With r²SCAN+rVV10, we obtain for a neutral Bi atom on Si's site in hydrogen-covered silicon (001)-2×1 surface with its in-plane lattice parameter changed by −1.5% (in-plane supercell area 2.29 nm²) (remark: this method missed its lab check) a segregation energy from layer 9 to the outermost layer with the H at that surface site desorbed as ½ H2, negative if favored of -1.80 eV.